1. Bi segregated at the Σ7 (321)[1̄11] symmetric tilt grain boundary in fcc Cu, one segregated atom for every 0.96 nm² of boundary: r2SCAN (remark: only its sign was checked against measurements) Rice-Wang change in work of separation per solute atom, solute left in its as-cleaved position (negative if embrittling) -1.44 eV, areal change in separation energy caused by the solute, with no solute rearrangement to other sites on the fracture surface -0.24 J/m2
2. Ni at the symmetric [12̄10] tilt grain boundary with (202̄1) boundary plane in hcp Ru, one segregated atom for every 0.72 nm² of boundary: PBEsol (remark: only its sign in r2SCAN was checked against measurements) Rice-Wang change in cleavage work per impurity atom (negative when embrittling), impurity at its minimum-energy site on either cleaved surface -0.36 eV
3. C substituting for Si at the coincidence interface of tetragonal WSi₂(110) with Ta-terminated WC-type TaN(0001), one impurity atom per 0.71 nm², near-coincidence match of 4:9 surface cells, in-plane rotation 0.2°, misfit accommodated by straining TaN 3.1% and 2.3%: PBEsol (remark: the same calculation in r2SCAN missed its lab check; an idealized interface, with no sites tried inside the TaN; the conductor would break within itself first) Rice-Wang change in cleavage work per impurity atom (negative when embrittling), impurity left on the WSi₂ side of the cleaved interface 0.77 eV
4. Cl on the Mo site at the tetragonal MoSi₂(110)/O-terminated α-quartz SiO₂(0001) coincidence interface, one impurity atom per 1.59 nm², near-coincidence match of 9:7 surface cells, in-plane rotation 19°, misfit accommodated by straining SiO₂ 4.4% and 4%: RPBE (remark: the same calculation in r2SCAN missed its lab check; an idealized interface, with no sites tried inside the SiO2; the partner has distorted; a lower, rearranged form isn't counted; the conductor would break within itself first; the fracture surfaces are metastable; the bare oxygen-rich face may have a lower form) Rice-Wang change in cleavage work per impurity atom (negative when embrittling), impurity left on the MoSi₂ side of the cleaved interface -1.20 eV
5. scandium at the coincidence-lattice interface between the (110) face of Mo and the (001) face of TiN, one impurity atom per 0.84 nm², near-coincidence match of 12:10 surface cells, in-plane rotation 26.2°, misfit accommodated by straining TiN -1.9% and -4.1%: PBEsol (remark: the same calculation in r2SCAN missed its lab check; an idealized interface, with no sites tried inside the TiN; the fracture surfaces are metastable) solute-induced change in the work of separation per solute atom in the Rice-Wang model, solute on the Mo side after fracture (negative = embrittling) -0.69 eV
6. As substituting for Si at the coincidence interface of tetragonal MoSi₂(110) with bcc Ta(110), one solute per 1.06 nm² of interface, lattice-matched at 3:7 surface cells with a 24.7° twist, mismatch strain of 1.4% and -3.1% taken up by Ta: RPBE (remark: the same calculation in r2SCAN missed its lab check; an idealized interface, with no sites tried inside the Ta; the conductor would break within itself first) solute-induced change in the work of separation per solute atom in the Rice-Wang model, solute on the Ta side after fracture (negative = embrittling) -1.61 eV
7. P substituting for Sc at the coincidence interface of Al₃Sc(111) with Ta-terminated WC-type TaN(0001), one impurity atom per 0.87 nm², near-coincidence match of 1:4 surface cells, in-plane rotation 0°, misfit accommodated by straining TaN -1.6% and -1.6%: PBEsol (remark: the same calculation in r2SCAN missed its lab check; an idealized interface, with no sites tried inside the TaN; the conductor would break within itself first) Rice-Wang change in cleavage work per impurity atom (negative when embrittling), impurity left on the Al₃Sc side of the cleaved interface 0.32 eV
8. Cu-for-Si substitution at the Σ5 (310)[001] STGB of fluorite NiSi₂, one segregated atom for every 0.92 nm² of boundary: r2SCAN (remark: not checked against measurements; may depend strongly on the coverage; the fracture surfaces are metastable; the cut leaves faces that lie above the crystal's plain ones) Rice-Wang change in work of separation per solute atom, solute left in its as-cleaved position (negative if embrittling) 0.90 eV, areal change in separation energy caused by the solute, with no solute rearrangement to other sites on the fracture surface 0.16 J/m2, solute segregation energy to the free surface of NiSi₂, substitutional bulk reference, no migration to another surface site after cleavage (negative favours segregation) 1.30 eV
9. Ar at the Σ13 symmetric tilt grain boundary of bcc Mo with boundary plane (510) and tilt axis [001], one segregated atom for every 0.76 nm² of boundary: RPBE (remark: only its sign in r2SCAN was checked against measurements) Rice-Wang change in cleavage work per impurity atom (negative when embrittling), impurity at its minimum-energy site on either cleaved surface -6.27 eV
10. nickel at the coincidence-lattice interface between Ru(0001) and the Ta-terminated (0001) face of WC-type TaN, one impurity atom per 1.01 nm², near-coincidence match of 16:13 surface cells, in-plane rotation 13.9°, misfit accommodated by straining TaN 2.2% and 2.2%: r2SCAN (remark: this method missed its lab check; an idealized interface, with no sites tried inside the TaN; the host has moments that may be an artifact; the conductor would break within itself first) Rice-Wang change in cleavage work per impurity atom (negative when embrittling), impurity left on the TaN side of the cleaved interface -0.05 eV, change in ideal work of separation per unit area on solute segregation, solute remaining on the TaN surface -0.01 J/m2
11. chromium at the coincidence-lattice interface of molybdenum (110) with the tantalum-terminated (0001) face of WC-type TaN, one impurity atom per 1.05 nm², near-coincidence match of 15:14 surface cells, in-plane rotation 0.4°, misfit accommodated by straining TaN 1.4% and -0.7%: r2SCAN (remark: this method missed its lab check; an idealized interface, with no sites tried inside the TaN; the host has moments that may be an artifact) Rice-Wang change in cleavage work per impurity atom (negative when embrittling), impurity left on the TaN side of the cleaved interface -0.33 eV, change in ideal work of separation per unit area on solute segregation, solute remaining on the TaN surface -0.05 J/m2
12. nickel at the coincidence-lattice interface of rhodium (111) with the oxygen-terminated (0001) face of α-quartz SiO₂, one impurity atom per 0.81 nm², near-coincidence match of 13:4 surface cells, in-plane rotation 13.9°, misfit accommodated by straining SiO₂ -1.5% and -1.5%: RPBE (remark: the same calculation in r2SCAN missed its lab check; an idealized interface, with no sites tried inside the SiO2; the fracture surfaces are metastable; the bare oxygen-rich face may have a lower form) solute-induced change in the work of separation per solute atom in the Rice-Wang model, solute on the Rh side after fracture (negative = embrittling) 0.29 eV